Relaxed structures from a DFT study of interstitial Si near the interface of Si4O5N2 on Si(001)

They can include metastable forms and reference structures, such as a clean host or a free molecule. Learned potentials proposed many of the starting structures, and made any amorphous part.

A periodic cell (H6N22O54Si155, charge -1, net moment 1 μB), relaxed in r2SCAN:
237
Lattice="11.5491 0 0 0 11.5491 0 -0.5436 -0.5228 28.8671" pbc="T T T"
O 10.89 7.299 0.161
O 3.284 11.341 0.311
O 0.375 11.366 0.285
Si 10.28 11.434 0.48
Si 2.18 3.572 0.646
Si 9.277 3.855 0.582
O 5.13 6.032 0.593
Si 4.922 11.247 0.638
Si 4.542 7.537 0.657
Si 5.194 3.299 0.835
Si 9.443 7.455 1
Si 2.24 7.609 1.002
Si 1.824 11.37 1.107
Si 9.53 1.8 1.802
O 5.51 8.079 1.851
Si 9.517 9.598 1.939
Si 5.447 5.253 2.045
Si 1.753 5.546 1.997
Si 5.46 1.466 2.131
Si 1.804 1.847 2.215
Si 9.337 5.533 2.232
Si 5.492 9.671 2.3
Si 1.786 9.445 2.367
Si 7.553 1.747 3.254
Si 11.321 1.886 3.396
Si 7.355 5.638 3.418
Si 11.371 5.585 3.41
Si 7.584 9.68 3.378
Si 3.605 5.587 3.486
Si 11.302 9.486 3.497
Si 3.661 1.755 3.611
Si 3.644 9.593 3.741
Si 7.458 3.68 4.723
Si 7.462 7.644 4.696
Si 11.322 -0.068 4.768
Si 7.545 -0.034 4.805
Si 11.342 3.734 4.84
Si 11.318 7.527 4.791
Si 3.651 3.718 4.893
Si 3.653 7.536 4.861
Si 3.593 -0.061 5.034
Si 9.379 3.741 6.14
Si 9.373 7.565 6.118
Si 1.623 -0.068 6.24
Si 5.61 -0.069 6.195
Si 9.437 -0.064 6.179
Si 1.703 3.722 6.221
Si 5.593 3.718 6.188
Si 1.691 7.569 6.172
Si 5.597 7.593 6.164
Si 5.602 5.665 7.531
Si 9.379 5.665 7.523
Si 1.662 9.518 7.51
Si 5.558 9.533 7.506
Si 9.405 9.515 7.48
Si 1.677 1.829 7.6
Si 5.572 1.824 7.566
Si 9.412 1.846 7.551
Si 1.699 5.666 7.564
Si 3.602 9.546 8.84
Si 7.478 9.541 8.842
Si 3.634 1.811 8.906
Si 7.483 1.844 8.906
Si 11.318 1.839 8.945
Si 3.653 5.682 8.9
Si 7.487 5.668 8.923
Si 11.31 5.68 8.914
Si 11.313 9.537 8.878
Si 7.484 -0.095 10.222
Si 7.443 7.641 10.206
Si 11.321 7.645 10.248
Si 3.6 7.653 10.229
Si 3.615 -0.118 10.252
Si 11.33 -0.106 10.285
Si 3.646 3.733 10.255
Si 7.474 3.743 10.288
Si 11.329 3.752 10.291
Si 9.36 7.715 11.527
Si 5.559 -0.12 11.573
Si 9.38 -0.063 11.608
Si 1.732 3.727 11.627
Si 5.543 3.749 11.649
Si 9.399 3.727 11.629
Si 1.693 7.625 11.636
Si 5.522 7.684 11.577
Si 1.722 -0.119 11.66
Si 9.385 5.767 12.76
Si 1.674 5.66 12.95
Si 5.411 5.762 12.894
Si 1.74 1.81 13.027
Si 5.564 1.756 12.958
Si 9.421 1.809 13.038
Si 5.61 9.579 13.018
Si 9.339 9.592 12.97
Si 1.737 9.53 13.066
Si 7.44 5.858 14.01
Si 11.227 5.63 14.173
Si 11.242 9.529 14.291
Si -0.185 1.782 14.406
Si 3.694 1.793 14.371
Si 7.453 1.772 14.368
Si 3.538 5.73 14.4
Si 3.744 9.534 14.425
Si 7.505 9.669 14.485
Si 7.239 3.929 15.229
Si -0.131 7.539 15.536
Si 11.063 3.757 15.613
Si 7.506 7.598 15.592
Si 3.71 3.74 15.675
Si -0.191 -0.177 15.773
Si 3.687 -0.086 15.812
Si 3.713 7.625 15.861
Si 7.587 0.021 16.048
Si 8.958 3.908 16.675
Si 5.615 4.488 16.8
Si 0.848 5.247 16.806
Si 9.483 7.121 16.764
Si 1.681 8.385 16.818
Si 5.747 6.846 16.945
Si 1.738 10.833 17
H 1.472 2.012 17.059
Si 2.035 3.39 17.218
Si 5.54 -0.028 17.322
N 9.196 5.46 17.392
Si 9.685 -0.025 17.456
O 8.271 2.757 17.717
O 5.351 10.095 18.196
O 6.044 3.953 18.335
O 1.327 7.87 18.344
N 9.793 7.621 18.422
O 9.521 10.226 18.435
O 10.238 1.128 18.528
N 5.639 1.334 18.483
O 6.251 6.989 18.513
Si 6.897 2.592 18.593
O 2.675 3.369 18.74
Si 9.68 5.989 18.924
Si 1.867 -0.141 19.345
Si 9.413 8.934 19.41
O 11.08 5.383 19.483
N 3.58 -0.135 19.634
O 3.436 8.634 19.631
Si 4.447 9.91 19.559
Si 1.823 8.348 19.794
Si 4.574 1.268 19.892
N 1.097 1.421 19.901
Si 7.136 7.055 19.87
Si 10.915 1.315 20.004
N 7.823 8.644 19.991
O 7.464 2.293 20.08
N 8.47 5.905 20.116
Si 2.071 2.9 20.163
N 1.234 9.963 20.193
O 1.369 7.031 20.724
O 7.665 -0.351 20.765
Si 0.449 5.632 20.799
O 10.368 9.04 20.777
O 5.458 9.698 20.804
O 10.624 0.005 20.899
N 3.523 2.347 20.867
O 10.244 2.515 20.882
O 1.346 4.224 20.902
H 6.157 6.849 20.94
Si 7.061 9.722 21.049
Si 7.161 1.135 21.199
Si -0.11 10.203 21.225
N 5.499 1.06 21.391
Si 9.016 5.616 21.712
N 10.758 5.821 22.03
Si 4.035 1.395 22.225
Si 9.333 2.659 22.238
O 8.647 4.12 22.209
H 3.248 0.16 22.273
O 8.119 1.594 22.417
O 8.103 6.649 22.573
O 7.35 9.243 22.59
O 0.456 10.408 22.747
Si 7.238 7.794 23.308
O 5.642 7.43 23.368
O 10.242 2.451 23.554
H 1.317 4.775 23.729
Si 10.958 6.14 23.712
O 4.01 1.956 23.751
O 10.789 7.73 24.056
Si 0.968 10.892 24.228
H 7.064 4.373 24.321
N 0.858 5.454 24.323
O 3.219 8.084 24.347
O 2.475 -0.084 24.456
O 9.654 5.516 24.474
O 0.045 0.562 24.736
Si 4.704 7.505 24.686
N 7.835 7.732 24.918
Si 3.567 0.987 25.007
Si 10.461 1.681 24.954
N 7.104 4.935 25.161
N 0.86 9.462 25.156
Si 8.381 6.067 25.315
Si 10.884 8.735 25.332
O 4.595 6.013 25.358
O 9.778 9.91 25.413
O 4.883 0.193 25.497
O 9.156 0.921 25.549
Si 2.191 8.495 25.559
N 5.374 8.601 25.829
O 10.905 2.803 26.013
Si 1.345 5.546 25.975
Si 7.056 8.813 26.031
N 7.264 10.536 26.032
O 3.019 1.925 26.202
Si 5.725 5.13 26.156
O 1.814 7.07 26.237
Si 8.888 11.017 26.217
O 2.474 4.461 26.392
Si 5.935 -0.112 26.7
O 10.849 7.901 26.71
O 2.961 9.379 26.661
N 5.09 3.66 26.79
N 8.854 6.129 26.946
Si 3.396 3.288 27.033
N 0.001 5.26 27.018
Si 4.453 9.087 27.182
O 6.477 1.282 27.327
Si -0.411 3.627 27.37
O 6.278 6.022 27.407
Si 10.439 6.503 27.427
O 7.454 8.365 27.548
O 9.226 11.044 27.807
Si 6.076 2.751 27.93
Si 7.611 6.778 27.944
N 5.109 10.505 27.919
O 0.736 2.829 28.17
O 4.363 7.867 28.218
O 7.448 3.443 28.435
O 9.921 3.64 28.402
H 1.182 7.347 28.515
N 3.187 3.013 28.748

A periodic cell (H6N22O54Si155), relaxed in r2SCAN:
237
Lattice="11.5491 0 0 0 11.5491 0 -0.5436 -0.5228 28.8671" pbc="T T T"
O 10.892 7.275 0.15
O 0.38 11.386 0.291
O 3.289 11.358 0.313
Si 10.286 11.434 0.494
Si 9.281 3.849 0.557
O 5.143 6.034 0.598
Si 4.924 11.249 0.641
Si 2.187 3.589 0.681
Si 4.55 7.537 0.66
Si 5.19 3.301 0.839
Si 9.448 7.452 0.988
Si 2.248 7.612 0.998
Si 1.831 11.386 1.109
Si 9.538 1.809 1.799
O 5.509 8.081 1.862
Si 9.528 9.595 1.934
Si 5.459 5.255 2.047
Si 1.764 5.561 2.017
Si 5.465 1.469 2.135
Si 1.817 1.857 2.232
Si 9.355 5.528 2.215
Si 5.495 9.675 2.299
Si 1.793 9.453 2.356
Si 7.561 1.761 3.248
Si 11.327 1.904 3.395
Si 7.373 5.642 3.407
Si 11.376 5.597 3.414
Si 7.593 9.688 3.365
Si 3.62 5.598 3.493
Si 11.312 9.494 3.488
Si 3.673 1.767 3.621
Si 3.646 9.604 3.735
Si 7.467 3.692 4.72
Si 7.472 7.654 4.678
Si 11.333 -0.055 4.75
Si 7.555 -0.023 4.788
Si 11.348 3.748 4.846
Si 11.324 7.543 4.787
Si 3.664 3.732 4.902
Si 3.659 7.55 4.854
Si 3.6 -0.053 5.03
Si 9.382 3.76 6.144
Si 5.606 7.61 6.145
Si 9.376 7.59 6.105
Si 1.627 -0.053 6.227
Si 5.621 -0.059 6.175
Si 9.45 -0.045 6.154
Si 1.711 3.739 6.223
Si 5.61 3.734 6.193
Si 1.698 7.586 6.163
Si 9.42 1.851 7.538
Si 5.612 5.695 7.522
Si 9.38 5.698 7.515
Si 1.669 9.537 7.497
Si 5.57 9.549 7.485
Si 9.413 9.546 7.459
Si 1.684 1.838 7.592
Si 5.584 1.826 7.554
Si 1.706 5.691 7.56
Si 3.615 9.572 8.816
Si 7.488 9.584 8.817
Si 3.645 1.821 8.89
Si 7.494 1.832 8.894
Si 11.322 1.849 8.931
Si 3.664 5.713 8.889
Si 7.492 5.722 8.919
Si 11.311 5.711 8.901
Si 11.316 9.56 8.858
Si 3.626 -0.104 10.241
Si 7.468 -0.094 10.249
Si 3.653 3.753 10.223
Si 7.477 3.758 10.217
Si 3.624 7.693 10.212
Si 7.474 7.718 10.2
Si 11.328 7.679 10.236
Si 11.325 -0.094 10.274
Si 11.328 3.774 10.257
Si 9.384 7.765 11.546
Si 1.726 -0.101 11.63
Si 5.533 -0.087 11.618
Si 9.381 -0.085 11.612
Si 9.379 3.735 11.564
Si 1.732 3.753 11.583
Si 5.57 3.772 11.586
Si 1.71 7.677 11.606
Si 5.551 7.799 11.556
Si 5.542 5.822 12.745
Si 9.364 5.765 12.694
Si 1.732 5.703 12.884
Si 1.711 1.831 12.975
Si 5.544 1.829 12.964
Si 9.355 1.823 12.971
Si 1.752 9.566 13.066
Si 5.561 9.633 13.115
Si 9.387 9.612 13.058
Si 11.223 5.653 14.032
Si 7.474 5.858 14.008
Si 3.718 5.825 14.18
Si -0.253 1.761 14.289
Si 3.64 1.897 14.346
Si 7.437 1.777 14.368
Si -0.209 9.586 14.389
Si 3.645 9.612 14.544
Si 7.505 9.691 14.525
Si 7.241 3.928 15.241
Si 11.087 3.769 15.427
Si -0.212 7.5 15.445
Si 3.62 3.935 15.539
Si 7.5 7.597 15.596
Si -0.215 -0.058 15.833
Si 3.727 7.573 15.816
Si 3.639 0.087 15.857
Si 7.567 0.041 16.082
Si 1.546 4.605 16.383
Si 9.002 3.886 16.672
Si 5.556 4.476 16.788
Si 1.636 6.999 16.774
Si 9.471 7.092 16.769
Si 5.744 6.828 16.934
Si 1.669 0.483 17.112
Si 5.509 0.029 17.335
N 9.305 5.42 17.378
Si 9.646 -0.024 17.528
Si 1.374 2.817 17.71
O 8.28 2.766 17.726
O 1.369 7.772 18.199
O 5.295 10.127 18.152
H 0.018 2.901 18.312
O 6.022 3.945 18.312
N 9.823 7.587 18.409
O 9.511 10.161 18.404
N 5.618 1.348 18.526
O 6.269 6.965 18.491
Si 6.894 2.598 18.608
O 10.188 1.041 18.679
O 2.491 3.173 18.874
Si 9.73 5.956 18.928
Si 1.849 -0.094 19.436
Si 9.422 8.889 19.405
O 11.144 5.365 19.463
O 3.411 8.63 19.534
Si 4.424 9.906 19.531
N 3.562 -0.143 19.686
Si 1.804 8.309 19.659
Si 7.148 7.022 19.858
Si 4.563 1.262 19.952
N 7.829 8.614 19.979
N 1.175 9.924 20.044
O 7.463 2.296 20.091
N 8.495 5.878 20.094
Si 10.867 1.244 20.16
N 1.056 1.346 20.204
Si 2.026 2.839 20.391
O 7.66 -0.363 20.73
O 1.368 7.029 20.652
O 5.456 9.66 20.749
Si 0.453 5.631 20.82
O 10.388 8.954 20.761
H 6.16 6.794 20.913
O 10.56 -0.093 21.011
N 3.533 2.324 20.981
O 10.204 2.479 20.97
O 1.339 4.223 21.034
Si 7.057 9.707 21.022
Si 7.17 1.119 21.201
Si -0.095 10.123 21.206
N 5.517 1.034 21.416
Si 9.006 5.617 21.712
N 10.746 5.828 22.022
O 8.601 4.132 22.219
Si 4.083 1.354 22.306
Si 9.279 2.673 22.303
H 3.336 0.096 22.352
O 8.088 1.578 22.445
O 8.09 6.671 22.537
O 7.33 9.247 22.567
O 0.597 10.295 22.678
Si 7.225 7.801 23.298
O 5.631 7.433 23.361
O 10.17 2.513 23.627
H 1.266 4.735 23.727
Si 10.947 6.142 23.709
O 4.032 1.944 23.814
O 10.783 7.732 24.051
Si 0.983 10.851 24.181
H 7.039 4.384 24.306
N 0.848 5.45 24.308
O 3.214 8.088 24.347
O 2.458 -0.081 24.482
O 9.634 5.519 24.452
O -0.008 0.513 24.564
Si 4.697 7.506 24.684
N 7.827 7.734 24.904
Si 10.477 1.654 24.954
Si 3.559 0.968 25.054
N 7.089 4.935 25.152
N 0.855 9.455 25.155
Si 8.366 6.066 25.306
Si 10.881 8.727 25.337
O 4.585 6.014 25.356
O 9.773 9.897 25.429
O 4.872 0.162 25.522
O 9.188 0.914 25.597
Si 2.186 8.486 25.563
N 5.372 8.601 25.827
O 11.037 2.721 26.017
Si 1.337 5.531 25.963
Si 7.054 8.813 26.026
N 7.266 10.536 26.035
Si 5.713 5.129 26.153
O 1.808 7.055 26.228
Si 8.891 11.005 26.238
O 3.013 1.902 26.25
O 2.461 4.441 26.38
Si 5.941 -0.118 26.715
O 10.854 7.879 26.705
O 2.955 9.364 26.672
N 5.08 3.66 26.792
N 8.847 6.123 26.934
Si 3.388 3.286 27.047
N -0.009 5.233 27.002
Si 4.453 9.083 27.185
O 6.477 1.283 27.332
Si -0.394 3.596 27.36
O 6.273 6.021 27.401
Si 10.435 6.48 27.416
O 7.455 8.361 27.54
O 9.217 11.018 27.828
Si 6.064 2.751 27.932
Si 7.607 6.774 27.936
N 5.115 10.497 27.93
O 0.72 2.836 28.231
O 4.375 7.865 28.223
O 9.877 3.588 28.315
O 7.419 3.457 28.46
H 1.183 7.333 28.511
N 3.182 3.033 28.765

A periodic cell (H6N22O54Si155, charge +1, net moment 1 μB), relaxed in HSE06:
237
Lattice="11.5491 0 0 0 11.5491 0 -0.5436 -0.5228 28.8671" pbc="T T T"
O 10.911 7.281 0.169
O 3.295 11.32 0.339
O 0.387 11.353 0.324
Si 10.296 11.416 0.518
Si 9.295 3.83 0.568
O 5.141 6.029 0.608
Si 4.934 11.247 0.627
Si 2.192 3.562 0.665
Si 4.565 7.538 0.673
Si 5.177 3.286 0.83
Si 9.469 7.444 1.003
Si 2.266 7.585 1.034
Si 1.839 11.352 1.132
Si 9.56 1.787 1.824
O 5.541 8.071 1.863
Si 5.46 5.237 2.044
Si 1.792 5.524 2.038
Si 9.551 9.575 1.967
Si 5.475 1.456 2.135
Si 1.837 1.829 2.241
Si 9.377 5.51 2.224
Si 5.525 9.664 2.293
Si 1.81 9.424 2.389
Si 7.575 1.72 3.258
Si 11.351 1.861 3.417
Si 7.386 5.602 3.412
Si 11.397 5.557 3.43
Si 7.611 9.652 3.387
Si 3.644 5.564 3.515
Si 11.331 9.456 3.521
Si 3.695 1.725 3.636
Si 3.682 9.571 3.745
Si 7.486 3.648 4.724
Si 7.491 7.61 4.695
Si 7.575 -0.064 4.812
Si 11.347 7.497 4.811
Si 11.355 11.451 4.783
Si 3.695 3.688 4.916
Si 11.371 3.705 4.862
Si 3.691 7.517 4.875
Si 3.635 11.451 5.056
Si 9.396 7.533 6.127
Si 9.467 -0.101 6.186
Si 1.74 3.686 6.232
Si 5.641 3.676 6.21
Si 9.399 3.703 6.151
Si 1.727 7.535 6.182
Si 5.637 7.559 6.177
Si 5.654 11.43 6.217
Si 1.658 -0.109 6.251
Si 5.644 5.631 7.542
Si 9.403 5.63 7.526
Si 1.698 9.478 7.525
Si 5.613 9.485 7.541
Si 9.432 9.481 7.495
Si 1.715 1.786 7.607
Si 5.622 1.772 7.586
Si 9.439 1.801 7.558
Si 1.737 5.632 7.571
Si 3.675 1.762 8.908
Si 7.528 1.769 8.939
Si 11.348 1.795 8.938
Si 3.694 5.637 8.902
Si 7.524 5.637 8.941
Si 11.338 5.632 8.903
Si 3.642 9.501 8.852
Si 7.531 9.494 8.9
Si 11.343 9.491 8.884
Si 3.681 3.686 10.248
Si 3.652 7.604 10.232
Si 11.347 7.587 10.24
Si 3.654 -0.162 10.261
Si 7.522 -0.156 10.307
Si 11.346 -0.147 10.276
Si -0.187 3.706 10.28
Si 7.517 3.693 10.269
Si 7.527 7.591 10.273
Si 1.738 -0.139 11.628
Si 5.559 -0.144 11.643
Si 1.764 3.675 11.614
Si 5.592 3.695 11.618
Si 9.432 3.658 11.609
Si 1.723 7.551 11.602
Si 9.456 7.617 11.622
Si 5.571 7.66 11.594
Si 9.449 -0.147 11.672
Si 9.478 5.627 12.836
Si 5.536 5.703 12.839
Si 1.734 5.603 12.943
Si 1.724 1.768 13.025
Si 5.574 1.766 13.004
Si 9.432 1.771 13.038
Si 1.746 9.477 12.976
Si 5.682 9.535 13.085
Si 9.454 9.505 13.067
Si 7.513 5.779 14.032
Si -0.218 5.456 14.25
Si 3.676 5.677 14.28
Si -0.196 1.733 14.413
Si 7.483 1.728 14.381
Si 3.661 1.835 14.382
Si -0.136 9.435 14.403
Si 3.679 9.479 14.373
Si 7.581 9.631 14.534
Si 7.341 3.866 15.28
Si -0.111 7.376 15.542
Si 7.554 7.541 15.583
Si 3.618 3.811 15.731
Si -0.18 -0.198 15.794
Si 3.757 -0.044 15.826
Si -0.278 3.621 15.818
Si 3.78 7.423 15.925
Si 7.633 -0.007 16.062
Si 2.335 9.394 16.361
Si 9.066 3.862 16.761
Si 5.634 4.434 16.79
Si 9.499 7.072 16.792
Si 1.726 0.304 17.044
H 1.706 1.807 16.994
Si 1.661 6.764 16.968
Si 5.844 6.779 16.971
Si 1.704 4.292 17.06
Si 5.603 -0.051 17.34
N 9.311 5.423 17.433
Si 9.692 -0.038 17.488
O 8.295 2.753 17.771
O 5.37 10.102 18.217
O 6.03 3.931 18.331
O 1.4 7.659 18.321
N 5.649 1.335 18.436
N 9.773 7.631 18.419
O 9.485 10.223 18.446
O 10.255 1.112 18.541
O 6.323 6.956 18.52
Si 6.9 2.588 18.611
O 1.983 3.689 18.558
Si 9.716 6.01 18.973
Si 1.851 -0.057 19.377
Si 9.393 8.936 19.427
O 11.149 5.462 19.486
N 3.564 -0.12 19.605
O 3.427 8.643 19.585
Si 4.431 9.924 19.561
Si 1.828 8.33 19.734
Si 4.541 1.307 19.805
Si 7.161 7.061 19.913
N 1.049 1.476 19.963
Si 1.926 3.029 20.048
N 7.81 8.668 20.021
N 1.195 9.965 20.027
Si 10.872 1.308 20.053
O 7.403 2.303 20.107
N 8.501 5.925 20.144
N 3.485 2.506 20.577
O 7.56 -0.309 20.823
O 1.367 7.099 20.762
O 10.39 9.013 20.752
O 5.419 9.699 20.813
O 10.62 -0.033 20.9
O 10.147 2.472 20.915
Si 0.449 5.698 20.857
H 6.147 6.84 20.944
O 1.328 4.285 20.979
Si 7.02 9.737 21.086
Si 7.049 1.177 21.243
Si -0.083 10.174 21.178
N 5.369 1.148 21.345
Si 9.016 5.64 21.758
H 2.914 0.5 22.088
Si 3.885 1.598 22.086
N 10.747 5.864 22.053
O 8.63 4.144 22.222
Si 9.252 2.662 22.282
O 7.989 1.651 22.462
O 8.082 6.688 22.562
O 7.312 9.256 22.611
O 0.572 10.358 22.655
Si 7.216 7.806 23.333
O 5.63 7.427 23.376
O 3.954 2.035 23.649
O 10.163 2.437 23.581
Si 10.951 6.16 23.744
H 1.21 4.69 23.767
O 10.792 7.74 24.095
Si 1.012 10.88 24.16
N 0.848 5.452 24.323
O 3.225 8.081 24.347
O 2.509 -0.059 24.368
H 7.075 4.363 24.363
O 9.625 5.534 24.456
O 0.04 0.535 24.603
Si 4.704 7.507 24.702
Si 3.582 1.036 24.924
N 7.819 7.744 24.932
Si 10.488 1.653 24.953
N 0.878 9.477 25.123
N 7.104 4.949 25.183
Si 8.373 6.086 25.328
O 4.908 0.26 25.427
O 4.605 6.025 25.385
Si 10.906 8.751 25.365
Si 2.193 8.49 25.549
O 9.784 9.902 25.467
O 9.215 0.908 25.618
N 5.369 8.616 25.836
O 11.02 2.761 25.987
Si 1.34 5.54 25.975
Si 7.048 8.83 26.049
N 7.266 10.551 26.04
O 3.038 1.955 26.135
Si 5.732 5.144 26.182
O 1.801 7.067 26.218
Si 8.895 11.009 26.266
O 2.469 4.463 26.398
Si 5.92 -0.086 26.664
O 10.895 7.907 26.736
O 2.949 9.364 26.664
N 5.093 3.675 26.807
N 8.87 6.163 26.947
Si 3.4 3.289 27.02
N -0.006 5.243 27.014
Si 4.443 9.097 27.186
O 6.466 1.295 27.31
Si -0.405 3.603 27.354
O 6.297 6.029 27.431
Si 10.459 6.505 27.434
O 7.447 8.379 27.561
Si 6.064 2.748 27.939
N 5.085 10.536 27.889
O 9.215 11.012 27.858
Si 7.627 6.797 27.951
O 0.701 2.836 28.232
O 4.366 7.898 28.248
O 9.862 3.575 28.301
O 7.412 3.426 28.51
H 1.206 7.294 28.544
N 3.178 2.991 28.733

A periodic cell (H6N22O54Si155, charge +1, net moment 1 μB), relaxed in HSE06:
237
Lattice="11.5491 0 0 0 11.5491 0 -0.5436 -0.5228 28.8671" pbc="T T T"
O 10.9 7.277 0.153
O 3.285 11.33 0.338
O 0.376 11.364 0.319
Si 10.285 11.426 0.506
Si 9.284 3.834 0.577
O 5.144 6.028 0.62
Si 2.186 3.575 0.679
Si 4.55 7.529 0.686
Si 4.919 11.234 0.652
Si 5.18 3.298 0.847
Si 9.459 7.44 0.99
Si 2.248 7.591 1.028
Si 1.827 11.363 1.129
Si 9.54 1.792 1.821
O 5.511 8.07 1.884
Si 9.527 9.58 1.946
Si 1.766 5.537 2.035
Si 5.458 1.46 2.141
Si 5.453 5.245 2.063
Si 1.817 1.84 2.239
Si 9.355 5.518 2.227
Si 5.494 9.662 2.316
Si 1.789 9.432 2.38
Si 7.557 1.737 3.26
Si 11.329 1.878 3.411
Si 7.371 5.623 3.422
Si 11.374 5.572 3.426
Si 7.593 9.666 3.38
Si 3.617 5.579 3.51
Si 11.305 9.471 3.506
Si 3.671 1.745 3.632
Si 3.645 9.583 3.752
Si 7.465 3.667 4.729
Si 7.47 7.632 4.695
Si 11.325 -0.081 4.77
Si 7.551 -0.048 4.805
Si 11.321 7.515 4.798
Si 3.661 3.709 4.912
Si 11.344 3.723 4.857
Si 3.658 7.529 4.871
Si 3.596 -0.075 5.047
Si 9.376 7.555 6.118
Si 1.622 -0.082 6.241
Si 5.617 -0.09 6.194
Si 9.441 -0.081 6.178
Si 1.708 3.712 6.23
Si 5.607 3.707 6.2
Si 9.378 3.727 6.153
Si 1.694 7.558 6.174
Si 5.605 7.584 6.164
Si 5.607 5.662 7.532
Si 9.378 5.661 7.525
Si 1.664 9.505 7.509
Si 5.566 9.518 7.511
Si 9.409 9.5 7.481
Si 1.676 1.813 7.599
Si 5.577 1.801 7.562
Si 9.411 1.821 7.551
Si 1.701 5.66 7.567
Si 3.603 9.533 8.834
Si 7.487 9.525 8.847
Si 3.636 1.792 8.894
Si 7.482 1.803 8.904
Si 11.316 1.819 8.94
Si 3.657 5.677 8.895
Si 7.488 5.677 8.926
Si 11.309 5.675 8.91
Si 11.317 9.524 8.877
Si 3.619 -0.132 10.242
Si 7.482 -0.13 10.244
Si 3.645 3.719 10.23
Si 7.47 3.725 10.237
Si 3.602 7.646 10.226
Si 7.447 7.645 10.234
Si 11.329 -0.123 10.283
Si 11.323 3.74 10.269
Si 11.322 7.636 10.251
Si 5.544 -0.165 11.586
Si 1.726 -0.13 11.645
Si 9.389 -0.082 11.62
Si 1.728 3.712 11.595
Si 5.556 3.725 11.598
Si 9.378 3.714 11.579
Si 1.697 7.613 11.634
Si 5.509 7.698 11.593
Si 9.376 7.725 11.553
Si 9.342 5.736 12.72
Si 5.437 5.729 12.834
Si 5.603 1.746 12.909
Si 1.678 5.634 12.931
Si 1.74 1.805 13.001
Si 9.402 1.822 13.006
Si 9.348 9.598 13.025
Si 1.748 9.521 13.056
Si 5.557 9.566 13.093
Si 7.425 5.863 14
Si 11.188 5.618 14.091
Si 3.729 1.751 14.29
Si 3.589 5.668 14.32
Si -0.245 9.577 14.319
Si -0.201 1.791 14.36
Si 7.457 1.764 14.358
Si 3.651 9.485 14.518
Si 7.486 9.69 14.512
Si 7.244 3.924 15.195
Si 11.253 7.532 15.412
Si 3.84 3.684 15.599
Si 10.989 3.775 15.557
Si 7.435 7.604 15.581
Si -0.232 -0.108 15.791
Si 3.732 -0.05 15.804
Si 3.671 7.48 15.857
Si 7.585 0.048 16.067
Si 8.919 3.916 16.677
Si 5.671 4.484 16.802
Si 9.389 7.128 16.755
Si 1.519 7.163 16.789
Si 1.732 0.212 17.012
H 1.603 1.861 16.974
Si 5.72 6.828 16.969
Si 0.737 4.945 17.07
Si 2.287 3.39 17.245
Si 5.55 0.021 17.352
N 9.195 5.463 17.381
Si 9.661 0.022 17.496
O 8.269 2.75 17.705
O 1.314 8.084 18.131
O 5.329 10.145 18.189
O 6.071 3.96 18.333
N 9.74 7.645 18.388
O 9.482 10.253 18.425
N 5.63 1.368 18.505
O 6.242 6.997 18.516
O 10.267 1.149 18.562
Si 6.909 2.593 18.61
O 2.826 3.168 18.747
Si 9.634 6.021 18.922
Si 1.873 -0.017 19.4
O 11.053 5.428 19.447
Si 9.384 8.96 19.4
O 3.402 8.694 19.539
Si 1.788 8.434 19.633
Si 4.43 9.955 19.553
N 3.576 -0.083 19.651
Si 4.578 1.317 19.934
Si 7.116 7.078 19.891
N 1.084 1.496 19.979
N 7.806 8.667 19.997
Si 10.901 1.354 20.063
O 7.487 2.287 20.08
N 8.45 5.929 20.118
N 1.191 10.042 20.051
Si 2.101 2.927 20.211
O 1.332 7.106 20.539
O 10.387 9.062 20.722
O 7.651 -0.339 20.79
O 1.39 4.319 20.782
Si 0.439 5.705 20.753
O 5.436 9.715 20.787
O 10.625 0.029 20.93
N 3.531 2.378 20.937
O 10.231 2.547 20.925
H 6.122 6.873 20.945
Si 7.037 9.738 21.068
Si 7.168 1.151 21.221
Si -0.097 10.222 21.188
N 5.508 1.097 21.404
Si 9.018 5.654 21.72
N 10.775 5.864 22.002
O 8.647 4.159 22.205
H 3.289 0.163 22.293
Si 4.058 1.409 22.28
Si 9.317 2.698 22.282
O 8.108 1.629 22.435
O 8.099 6.704 22.539
O 7.311 9.259 22.597
O 0.553 10.368 22.673
Si 7.221 7.809 23.321
O 5.635 7.428 23.374
O 10.211 2.49 23.597
Si 10.963 6.159 23.708
O 4.037 1.956 23.797
H 1.2 4.665 23.77
O 10.802 7.74 24.058
Si 0.988 10.874 24.188
H 7.058 4.37 24.327
N 0.851 5.446 24.307
O 2.471 -0.064 24.448
O 9.632 5.54 24.419
O 3.229 8.077 24.351
O 0.013 0.529 24.614
Si 4.708 7.497 24.702
N 7.827 7.737 24.918
Si 3.571 0.977 25.041
Si 10.473 1.659 24.959
N 0.871 9.461 25.132
N 7.104 4.937 25.16
Si 8.377 6.072 25.306
Si 10.897 8.735 25.346
O 4.606 6.007 25.368
O 9.783 9.896 25.449
O 4.875 0.164 25.517
O 9.184 0.904 25.58
Si 2.195 8.482 25.555
N 5.374 8.592 25.847
O 10.992 2.741 26.022
Si 1.339 5.527 25.966
Si 7.054 8.811 26.048
N 7.267 10.532 26.055
O 3.027 1.914 26.231
Si 5.732 5.125 26.167
O 1.801 7.053 26.212
Si 8.894 11.005 26.25
O 2.465 4.442 26.38
Si 5.93 -0.126 26.721
O 10.878 7.883 26.708
O 2.956 9.349 26.673
N 5.09 3.66 26.806
N 8.868 6.132 26.927
Si 3.395 3.288 27.047
N -0.003 5.232 27.008
Si 4.448 9.072 27.201
O 6.455 1.273 27.342
Si -0.404 3.599 27.373
O 6.295 6.009 27.415
Si 10.451 6.487 27.421
O 7.462 8.353 27.554
O 9.226 11.032 27.838
Si 6.061 2.741 27.946
Si 7.628 6.768 27.937
N 5.103 10.49 27.937
O 0.716 2.834 28.23
O 9.883 3.596 28.345
O 4.362 7.866 28.25
O 7.423 3.42 28.483
H 1.196 7.302 28.535
N 3.179 3.026 28.762
